DFT results

* D022 VPt3 (space group I4/mmm), Fe substituting for V, 1 in 9: GGA-PBEsol substitutional energy 1.30 eV
* antifluorite Mg2Ge (space group Fm-3m), Re substituting for Mg, 1 in 16: GGA-PBEsol (remark: doubtful) substitutional energy 3.33 eV
* MgTa3B8 (space group P6/mmm), Ag substituting for Mg, 1 in 4: HSE average DOS within approximately ±0.4 eV of the Fermi level 0.215 states/eV per atom
* Fe-Ir-Zn compound FeIr3Zn2 (space group No. 65), (0 1 0)-oriented surface, 6.3 Å film: HSE theoretical band-gap energy 0.00 eV